Simulation summary

rVV10 gives rhombohedral vanadium disulfide [R3m, rhombohedral] a lowest Γ-point phonon frequency excluding acoustic modes (imaginary reported as negative) of 197.1 cm^-1.